Calculated properties

Crystal & Case & Functional & Remark & Mean energy of the third-lowest minority-spin V d level in the conduction band (above the valence band edge) [eV] & Bottom of the third-lowest minority-spin V d level in the conduction band (above the valence band edge) [eV] & Top of the third-lowest minority-spin V d level in the conduction band (above the valence band edge) [eV] & Filling of the third-lowest minority-spin V d level in the conduction band [%] & Share on V of the third-lowest minority-spin V d level in the conduction band [%] \\
\hline
tetragonal SnO$_2$ (P42/mnm) with 4.17% of the Sn atoms replaced by V (1.1×10²¹ cm⁻³) & periodic neutral impurities, r2SCAN lattice of the undoped host, spin-orbit coupling neglected & TASK on r2SCAN geometries & not checked against measurements & 5.43 & 4.92 & 6.08 & 0.0 & 46 \\